Calculations on ErSI in Pmmn with r2SCAN+rVV10 yield a hole effective mass along a of 0.62 m0, a mh* along c of 0.82 m0 and an effective hole mass parallel to b of 1.2 m0. Calculations on Zn2MoO4(TeO3) in P21 with DFT-r2SCAN yield a hole eff. mass (12° from ab-plane normal) of 6.2 m0, an effective hole mass parallel to b of 6.5 m0 and a hole band mass in a direction inclined at 12° to [100] of 11 m0. With DFT-r2SCAN, we obtain for Tl₂ReF₇ in C2/c, monoclinic a m* of holes at 7° from the c-axis of 13 m0 and an effective hole mass along a direction tilted 7° from the normal to the b–c plane of 31 m0. Calculations on RbGd(SO4)2·H2O in P21/c with DFT-r2SCAN yield an effective hole mass parallel to b of 26 m0, a hole mass along an axis tilted 7° from [101] of 27 m0 and a hole mass along an axis tilted 8° from [101̄] of 50 m0. With r2SCAN+rVV10, we obtain for C₁₅H₁₄ClN₅O₄ in C2/c, monoclinic a hole band mass in a direction inclined at 6° to [100] of 11 m0 and a hole eff. mass (6° from ab-plane normal) of 35 m0. With r2SCAN+U, we obtain for SrMgCo₂F₈ in P2/m, monoclinic a hole eff. mass (6° from ab-plane normal) of 21 m0. Calculations on Ba8As5F in I-4 with r2SCAN+rVV10 yield an effective hole mass parallel to the ab plane of 0.74 m0 and a mh* along c of 1.2 m0. Calculations on CaRhIrO6 in P-31c with DFT-r2SCAN yield an effective hole mass parallel to the ab plane of 4.6 m0 and a mh* along c of 14 m0. With r2SCAN+rVV10, we obtain for CH₃N₄NaO₂ in P2₁/c, monoclinic a hole band mass in a direction inclined at 2° to [100] of 3.0 m0, an effective hole mass parallel to b of 26 m0 and a hole eff. mass (2° from ab-plane normal) of 42 m0. With DFT-r2SCAN, we obtain for barium orthoborate (Ba₃(BO₃)₂) in R3̄c, rhombohedral an effective hole mass parallel to the ab plane of 15 m0 and a mh* along c of 19 m0. Calculations on KCu₂F₅ in C2/c, monoclinic with DFT-r2SCAN yield a m* of holes at 16° from the c-axis of 13 m0, an effective hole mass parallel to b of 17 m0 and an effective hole mass along a direction tilted 16° from the normal to the b–c plane of 30 m0. With DFT-r2SCAN, we obtain for thallium dihydrogen arsenate (TlH₂AsO₄) in Fdd2, orthorhombic an effective hole mass parallel to b of 3.5 m0, a hole effective mass along a of 3.8 m0 and a mh* along c of 5.5 m0. Calculations on C19H16N2O4 in P1 with r2SCAN+rVV10 yield a hole effective mass along a of 2.2 m0. Calculations on AgScSnS₃ in Pnma, orthorhombic with DFT-r2SCAN yield an effective hole mass parallel to b of 0.83 m0, a hole effective mass along a of 1.1 m0 and a mh* along c of 1.7 m0. Calculations on C₇H₂Cl₃N in P2₁/c, monoclinic with r2SCAN+rVV10 yield a hole band mass in a direction inclined at 4° to [100] of 1.1 m0 and a hole eff. mass (4° from ab-plane normal) of 13 m0. Calculations on Gd₃(SeO₃)₄F in P6₃mc, hexagonal with DFT-r2SCAN yield an effective hole mass parallel to the ab plane of 2.7 m0 and a mh* along c of 4.1 m0.